Calculated properties

Be on B's site next to C on N's site in h-BN (space group P63/mmc) (at the measured lattice, charge 0, spin 1, about C2v symmetry, nucleus: B with 2 N at 1.42 to 1.44 Å and 1 C at 1.50 Å, 1.5 Å from the atom with the most spin, mean of 2 alike) was studied in r²SCAN on HSE06 geometries (remark: the ground state is unsure), where its quadrupole coupling eQVzz/h of ¹¹B equals 3.89 MHz and its net spin on the atom (in its Voronoi cell) equals 0.038 electrons.

Within ωB97M-V//r²SCAN+rVV10, the reaction Sc(CH3COO)3* + 3 H* (on O) → Sc vacancy holding 3 H + Sc(CH3COO)3(g) at a top Sc atom (originally bonded to 5 O) on clean Sc₂O₃(111), bixbyite (D5_3) structure (periodic surface cell, 1.67 nm² in area) (remark: not checked against measurements; a state may be metastable) is found to have a desorption energy of the etch product of 6.07 eV.

an O dangling bond (backed by one Si) near the interface of SiO2 on the polar faces of 4H-SiC (3.3 Å into the amorphous SiO2 from interface 1, the Si face, (0001), of 4H-SiC against SiO2, total charge +1, reaction: among the atoms of O-H + H on an anion, a step that breaks Si-C, O-H and O-H and forms C-H and O-H) was studied in HISS (remark: one path at one site in one model; an end point may not be fully relaxed; the same calculation in HSE06 missed its lab check), where its reaction energy (final less initial state) equals -1.05 eV.

An O atom (bonded to 4 Zn; 2.59 Å from the defect) at an O vacancy holding two H (charge 0; as two H on metals; the missing O was bonded to 2 In and 2 Zn; nearest metals Zn at 2.1 Å, Zn at 2.1 Å, In at 2.2 Å, In at 2.8 Å and Zn at 3.2 Å) in amorphous In-Zn-O with In:Zn = 1:5 was studied in HSE06 on r²SCAN geometries (remark: such values missed their lab check; a learned potential made the glass), where its quadrupole coupling C_Q of ¹⁷O equals -2.06 MHz.

EtOH adsorbed on bare Ge(111), with adatoms and rest atoms (2×2) (coverage 0.60 per nm², intact) was studied in r²SCAN+rVV10, where its deformation energy of the surface equals 0.04 eV, its deformation energy of the adsorbate equals 0.01 eV, its interaction energy of the deformed adsorbate and surface equals -0.52 eV and its nonlocal dispersion term of the adsorption energy equals -0.18 eV.

A Ga atom (with a share of the trapped electrons; neighbours O at 1.82, 1.88 and 1.93 Å; nearest metal Ga at 2.43 Å; 1.99 Å from the defect) at an O vacancy holding one H (charge -1; as H on metal; the missing O was bonded to 3 Ga; nearest metals Ga at 1.9 Å, Ga at 1.9 Å, Ga at 2.0 Å, Ga at 2.6 Å and Ga at 3.2 Å) in amorphous Ga2O3 was studied in DFT (r2SCAN) (remark: such values missed their lab check; a learned potential made the glass; metals trap two of the electrons), where its quadrupole coupling C_Q of ⁷¹Ga equals -26.5 MHz and its field-gradient asymmetry η equals 0.22.

Within RPBE//r²SCAN+rVV10, the reaction NH3(g) + CH3* → NH2* + CH4(g) (exchange with a surface group; the molecule's H atom bonds to the surface group's C atom, and the rest of the molecule stays on the surface) at a surface Ga atom on otherwise H-covered Al₀.₅Ga₀.₅N(0001) (H on three top atoms in four, a neighbouring Ga bears H, 1.02 nm² cell) (remark: not checked against measurements; one random arrangement of the alloy) is found to have an activation barrier (from the adsorbed state) of 1.50 eV, a transition-state energy (relative to the separated reactants) of -0.11 eV and a reverse barrier (from the adsorbed products) of 0.66 eV.

Mn at the symmetric Σ9 (221)[11̄0] tilt GB in Rh (fcc) (substitutional at Rh site, 2.31 solute atoms/nm²) was studied in r²SCAN + Landauer transport (remark: this method missed its lab check on pure metals' clean boundaries; what a magnetic solute adds depends strongly on the functional; may not be converged), where its specific resistance of one spin channel alone (spin up) equals 0.943 fΩ m² and its specific resistance of one spin channel alone (spin down) equals 1.05 fΩ m².

Within r²SCAN+rVV10, a neutral Sn atom on C's site in H-covered diamond(001)-2×1 (slab model with a 1.01 nm² lateral cell) (remark: this method missed its lab check; includes a rearrangement of the surface) is found to have a segregation energy from the ninth atomic layer to the top atomic layer (negative if favourable) of -9.77 eV, a segregation energy from the ninth atomic layer to the second atomic layer (negative if favourable) of -6.64 eV, a segregation energy from the ninth atomic layer to the third atomic layer (between the dimer rows) (negative if favourable) of -3.89 eV, a segregation energy from the ninth atomic layer to the third atomic layer (under a dimer row) (negative if favourable) of -0.68 eV, a segregation energy from the ninth atomic layer to the fourth atomic layer (between the dimer rows) (negative if favourable) of -2.31 eV and a segregation energy from the ninth atomic layer to the fourth atomic layer (under a dimer row) (negative if favourable) of 1.34 eV.

Within DFT (LDA), a bilayer of α-In2Se3-type In2Te3 (fourfold side down) in AbBcA CbBaC stacking (stacking sequence read from the bottom up, capital letters denote anions) (remark: not checked against measurements; rough, as the gap is nearly or fully closed; a layer's own planes slip at some shifts, so it may keep its form only by symmetry) is found to have an energy relative to AbBcA BaAcB stacking of -7.58 meV per unit cell, an interlayer spacing between the facing atomic planes of 2.948 Å, an electrostatic potential step (vacuum above minus below) of -1484.9 mV, an interlayer shear mode of rigid layers of 13.6 cm-1 and an interlayer breathing mode of rigid layers of 21.0 cm-1.

A pair made of a phosphorus dopant on a silicon site and a phosphorus dopant on a silicon site (P(Si)–P(Si)) in β-trisilicon tetranitride (overall spin moment 1 μB when the defect charge is +1, 0 μB when it is 0, metastable arrangement when it is 0) was studied in DD-r²SCAN + one-dimensional multiphonon theory with HSE06 coupling (remark: one charge is never the lowest (negative U); depends on where the coupling is taken; such values missed their lab check badly, and real capture can be far faster), where its direct multiphonon capture cross-section at 300 K (hole capture at charge 0) equals 1.1e-22 cm².

Within HISS, a Si dangling bond (backed by three O) with Sb in place of the Si near the interface of nitrided SiO2 on Si(001) (5.9 Å into the a-SiO₂ from interface 1) (remark: one site in one model; shallow levels aren't counted) is found to have a stable charge across the gap of Si of 0.00 e.